Calculated properties

With HSE06, we obtain for an O atom (bonded to 2 Si at 1.65 to 1.68 Å and 1 La at 2.48 Å; bonded to the added La; 0.6 Å into the amorphous SiO2 from the interface) at an O vacancy with 2 La in place of Hf and Zr beside it (charge 0; 0.8 Å into the orthorhombic Hf0.5Zr0.5O2 from the interface) in a stack of orthorhombic Hf₀.₅Zr₀.₅O₂(100)/amorphous SiO₂ stack (remark: one small model of the interface; the alloy is an ordered stand-in; includes a wider rearrangement of the stack; atoms move off their sites) an IAO-derived net atomic charge q(O) in the ground state of -0.88 e. Calculations on an O atom (bonded to 4 In; 3.56 Å from the defect) at interstitial H (charge +1; as a hydroxyl; nearest metals Zn at 2.4 Å, Zn at 2.5 Å, In at 2.6 Å, Zn at 2.6 Å and Zn at 3.0 Å) in amorphous In-Zn oxide (In:Zn = 2:1) with r2SCAN (remark: such values missed their lab check; a learned potential made the glass) yield a ¹⁷O NMR quadrupolar coupling parameter C_Q of 4.72 MHz and a quadrupolar asymmetry parameter η_Q of 0.41. With r2SCAN, we obtain for a Ga atom (bonded to 4 O; to 5 O without the defect; 2.32 Å from the defect) at an O vacancy (charge 0; the missing O was bonded to 1 In, 1 Ga and 2 Zn; nearest metals Zn at 1.6 Å, Zn at 1.6 Å, In at 2.0 Å, Ga at 2.3 Å and Zn at 3.3 Å) in amorphous In-Ga-Zn oxide (In:Ga:Zn = 2:1:3) (remark: not checked against measurements; a learned potential made the glass; with the core hole its sign may differ) an initial-state Ga 1s core-level binding energy shift relative to the Ga average in the defect-free film of 0.40 eV and a ΔE_B(Ga 1s, initial state) with respect to the same site in the defect-free cell of 0.33 eV. Calculations on a hydrogen interstitial neighboring a vacancy on the silicon sublattice in zinc-blende SiGe (space group F-43m) (ordered alloy, total magnetic moment 2 μB for q = -1 and 1 μB for q = -2) with HISS (remark: the spin is unsure; such values missed their lab check) yield a lattice relaxation energy in charge state -1, starting from the relaxed structure of charge state -2 of 0.18 eV, a Huang–Rhys factor in charge state -1, starting from the geometry of charge state -2 of 12, an effective phonon energy ħΩ in charge state -1, along the -1/-2 configuration coordinate of 15 meV, a lattice relaxation energy in charge state -2, starting from the relaxed structure of charge state -1 of 0.17 eV, a Huang–Rhys factor in charge state -2, starting from the geometry of charge state -1 of 11 and an effective phonon energy ħΩ in charge state -2, along the -1/-2 configuration coordinate of 15 meV. Calculations on the reaction Hf* + 4 F* + 2 CH3OH(g) → Hf vacancy + HfF2(OCH3)2(g) + 2 HF(g) at a top Hf atom (originally bonded to 6 F) on HfF₄ (-111) surface (1.78 nm² supercell) with ωB97M-V//r²SCAN+rVV10 (remark: r2SCAN+rVV10 missed its lab check on which materials etch) yield an overall reaction energy per atom removed of 3.70 eV. Calculations on the reaction O-H* + InEt3 → O-InEt2* + C2H6 (first ligand exchange) on α-cristobalite SiO₂(101) with a single-silanol density of 4.9 nm⁻² (cell area 1.63 nm²) with r²SCAN+rVV10 yield an ε_HOMO of the product slab relative to the vacuum level after removal of any volatile product of -5.93 eV, an energy of the slab's lowest unoccupied state relative to the vacuum level after reaction and removal of any gas-phase product of -1.38 eV and a reaction-induced change in the cell's outward surface dipole, with any gaseous byproduct removed, relative to the surface before the step of 0.28 e Å. With r2SCAN, we obtain for a sulfur-for-phosphorus substitution neighboring phosphorus on the indium site in indium phosphide (charge state +1) a Bader charge on a single P atom at 1.6 Å from the defect centre of 0.10 e, a mean Bader charge on 3 P atoms at 3.2 Å from the defect centre of -0.59 e, a mean Bader charge on 3 In atoms at 3.3 Å from the defect centre of 0.90 e, a mean Bader charge on 6 In atoms at 4.3 Å from the defect centre of 0.83 e and a mean Bader charge on 3 P atoms at 5.3 Å from the defect centre of -0.81 e. Calculations on gaseous HfCl3(OCH2CF3) (name: trichloro(2,2,2-trifluoroethoxo)hafnium) with binary-encounter-Bethe (BEB) theory on G0W0 levels//ωB97X-D3(BJ) (remark: not checked against measurements) yield a Maxwellian electron-impact ionization rate coefficient at T_e = 2 eV of 2.5e-16 m³/s, a Maxwellian electron-impact ionization rate coefficient at T_e = 3 eV of 2.8e-15 m³/s, a Maxwellian electron-impact ionization rate coefficient at T_e = 5 eV of 2.2e-14 m³/s and a Maxwellian electron-impact ionization rate coefficient at T_e = 10 eV of 1.3e-13 m³/s. With rev-vdW-DF2, we obtain for the decomposition of SiH₄* to SiH₃* + H* over silicon-terminated NbSi₂(10-12) with preadsorbed chlorine (9.1 atoms/nm²) (supercell area of 1.53 nm²) (remark: this method missed its lab check on clean surfaces' barriers; the surface itself rearranges; an adsorbed state may be short-lived; the layer has a lower arrangement that the search missed; the layer rearranges into a higher form than its reference, and a lower one may exist; the search may have missed a lower arrangement of the layer; may include a further rebuilding of the surface; the barrier may be far too high, as the top wasn't joined to the reactant; no saddle, as the path falls straight to the products) a forward barrier on the proposed reaction coordinate, measured from the adsorbed reactant of 0.43 eV. Calculations on a single interstitial Ru atom in a-Sc₂O₃ (charge state +3, ground-state site in each structural model, averaged over models) with r2SCAN (remark: a learned potential made the glass) yield a net atomic charge of Ru from Bader analysis of 1.38 e and a total magnetic moment of 2 μB. Calculations on an H atom (neighbours Zn at 1.70 Å (which has 3 O), In at 2.01 Å (5 O); nearest O at 2.73 and 2.80 Å) at an O vacancy holding two H (charge +2; as one H on metal and a hydroxyl; the missing O was bonded to 2 In and 2 Zn; nearest metals Zn at 1.9 Å, In at 2.1 Å, Zn at 2.6 Å, In at 3.0 Å and In at 3.6 Å) in amorphous indium-zinc oxide (1:1 In:Zn) with LAK on r²SCAN geometries (remark: such values missed their lab check, which had only other elements; a learned potential made the glass) yield a NQCC C_Q for ²H of 0.051 MHz and a quadrupolar asymmetry parameter η_Q of 0.29. With binary-encounter-Bethe (BEB) theory on G0W0 levels//ωB97X-D3(BJ), we obtain for gaseous PdCl2 (name: palladium dichloride) (remark: not checked against measurements) a Maxwellian electron-impact ionization rate coefficient at T_e = 2 eV of 2.6e-16 m³/s, a Maxwellian electron-impact ionization rate coefficient at T_e = 3 eV of 2.5e-15 m³/s, a Maxwellian electron-impact ionization rate coefficient at T_e = 5 eV of 1.7e-14 m³/s and a Maxwellian electron-impact ionization rate coefficient at T_e = 10 eV of 8.9e-14 m³/s.